Simulation summary

At the optB88-vdW level, K₃AgBr₃I in Cm, #8 (remark: doubtful) shows a hole effective mass (harmonic mean over directions) of 3.352 m_0. At the HISS level, Ti2Ni2InSb in I-42d shows a hole effective mass (harmonic mean over directions) of 0.721 m_0, a Hill shear modulus of 77.02 GPa, a Hill Young's modulus E_H of 196.7 GPa, an elastic constant C11 of 255.0 GPa, an elastic constant C12 of 92.24 GPa and an elastic constant C13 of 93.99 GPa.